Computed values

Compound & Case & Functional & Remark & ¹⁷O quadrupolar coupling constant C_Q [MHz] & EFG asymmetry parameter η \\
\hline
underdense amorphous InGaZnO₄ of density 5.53 g/cm³ & O atom (bonded to 1 In, 1 Ga and 1 Zn; 3.86 Å from the defect) at interstitial H (charge -1; as H on metal; nearest metals Zn at 1.7 Å, In at 1.9 Å, Zn at 3.0 Å, Ga at 3.3 Å and Ga at 3.5 Å) & r²SCAN & such values missed their lab check; a learned potential made the glass; usually not the lowest form at this charge & 5.15 & 0.88 \\